First-principles data

[r²SCAN+rVV10] Ta2OCl8 (space group C2/m): electron density of states mass = 10 m_e, effective density of conduction states at 300 K = 8.3e+20 per cm³, distance to the next conduction band = 0.00 eV, hole mass = 3.5 m_e, hole density of states mass = 3.8 m_e, effective density of valence states at 300 K = 1.8e+20 per cm³
[r²SCAN] SrCd4O5 (space group I4/m): electron density of states mass = 0.21 m_e, effective density of conduction states at 300 K = 2.4e+18 per cm³, hole mass = 1.9 m_e, hole density of states mass = 8.6 m_e, effective density of valence states at 300 K = 6.3e+20 per cm³, distance to the next valence band = 0.00 eV
[r²SCAN+rVV10] HRhS2 (space group R3m, no. 160): electron density of states mass = 1.7 m_e, effective density of conduction states at 300 K = 5.5e+19 per cm³, distance to the next conduction band = 1.32 eV, hole mass = 1.4 m_e, hole density of states mass = 5.7 m_e, effective density of valence states at 300 K = 3.4e+20 per cm³
[r²SCAN+rVV10] Li4AuI5 (space group R3m): electron density of states mass = 0.42 m_e, effective density of conduction states at 300 K = 6.9e+18 per cm³, distance to the next conduction band = 2.05 eV, hole mass = 0.82 m_e, hole density of states mass = 1.8 m_e, effective density of valence states at 300 K = 6.3e+19 per cm³
[r²SCAN+rVV10] InPS3Se (space group P1, no. 1): electron density of states mass = 1.2 m_e, effective density of conduction states at 300 K = 3.4e+19 per cm³, distance to the next conduction band = 0.48 eV, hole mass = 0.89 m_e, hole density of states mass = 0.87 m_e, effective density of valence states at 300 K = 2e+19 per cm³
[r²SCAN] O8SrThV2 (space group I-4m2, no. 119): electron density of states mass = 1.3 m_e, effective density of conduction states at 300 K = 3.9e+19 per cm³, distance to the next conduction band = 0.49 eV, hole mass = 3.7 m_e, hole density of states mass = 8.8 m_e, effective density of valence states at 300 K = 6.6e+20 per cm³
[r²SCAN] H8KLaN4 (space group C2/c, no. 15): electron density of states mass = 0.51 m_e, effective density of conduction states at 300 K = 9.2e+18 per cm³, distance to the next conduction band = 1.23 eV, hole mass = 4.9 m_e, hole density of states mass = 4.4 m_e, effective density of valence states at 300 K = 2.3e+20 per cm³
[r²SCAN+rVV10] Bi2STe2 (space group P2_1/m, no. 11): electron density of states mass = 0.94 m_e, effective density of conduction states at 300 K = 2.3e+19 per cm³, distance to the next conduction band = 0.00 eV, hole mass = 0.88 m_e, hole density of states mass = 1.6 m_e, effective density of valence states at 300 K = 5.3e+19 per cm³
[r²SCAN] AmLaO7Zr2 (space group Imma, no. 74): electron density of states mass = 10 m_e, effective density of conduction states at 300 K = 8.2e+20 per cm³, distance to the next conduction band of its spin = 0.00 eV, distance to the conduction bottom of the other spin = 1.45 eV, hole mass = 5.5 m_e, hole density of states mass = 6.6 m_e
[r²SCAN+rVV10] BiCa3P (space group P2_1/m, no. 11): electron density of states mass = 0.22 m_e, effective density of conduction states at 300 K = 2.5e+18 per cm³, distance to the next conduction band = 0.37 eV, hole mass = 0.43 m_e, hole density of states mass = 2.1 m_e, effective density of valence states at 300 K = 7.7e+19 per cm³
[r²SCAN] IrO6Ra2Sr (space group Fm-3m, no. 225): electron density of states mass = 1.1 m_e, effective density of conduction states at 300 K = 3e+19 per cm³, distance to the next conduction band of its spin = 0.44 eV, hole mass = 3.3 m_e, hole density of states mass = 4.2 m_e, effective density of valence states at 300 K = 2.2e+20 per cm³
[r²SCAN+rVV10] CsRb2Ag3Sb2 (space group R-3m): electron density of states mass = 0.35 m_e, effective density of conduction states at 300 K = 5.2e+18 per cm³, distance to the next conduction band = 0.66 eV, hole mass = 0.76 m_e, hole density of states mass = 3.8 m_e, effective density of valence states at 300 K = 1.9e+20 per cm³
[r²SCAN+rVV10] CsF4RbSn (space group I4mm, no. 107): electron density of states mass = 0.61 m_e, effective density of conduction states at 300 K = 1.2e+19 per cm³, distance to the next conduction band = 1.29 eV, hole mass = 2.0 m_e, hole density of states mass = 3.5 m_e, effective density of valence states at 300 K = 1.7e+20 per cm³
[r²SCAN] GdLaO2Sb2Zn2 (space group P4mm, no. 99): electron density of states mass = 0.32 m_e, effective density of conduction states at 300 K = 4.6e+18 per cm³, distance to the next conduction band of its spin = 0.40 eV, hole mass = 0.33 m_e, hole density of states mass = 2.3 m_e, effective density of valence states at 300 K = 8.7e+19 per cm³
[r²SCAN] L21 Fe2SiTi: electron density of states mass = 8.6 m_e, effective density of conduction states at 300 K = 6.3e+20 per cm³, distance to the next conduction band = 0.00 eV, hole mass = 0.65 m_e, hole density of states mass = 1.2 m_e, effective density of valence states at 300 K = 3.5e+19 per cm³
[r²SCAN+rVV10] C24H46Cl2P2Pd (space group P-1): electron density of states mass = 15 m_e, effective density of conduction states at 300 K = 1.5e+21 per cm³, distance to the next conduction band = 1.70 eV, hole density of states mass = 21 m_e, effective density of valence states at 300 K = 2.5e+21 per cm³, distance to the next valence band = 0.25 eV